## monoclinic F₂KMg₂NaO₁₀Si₄ (C2/m, No. 12)
PBEsol results
magnetic moment: 0.00 μB/atom

## monoclinic La₄SnTe₃ (P2/c, No. 13)
r²SCAN results
magnetic moment: 0.00 μB/atom

## rutile FeF2 (P42/mnm)
r2SCAN+U results
magnetic moment: 0.00 μB/atom
measured: FeF2 (amorphous): saturation moment per atom = 1.3 μB (film, approximate; saturated at high field, below 21 K, magnetization)

## rhombohedral AsCuGeSe (R3m, No. 160)
r2SCAN+rVV10 results
magnetic moment: 0.00 μB/atom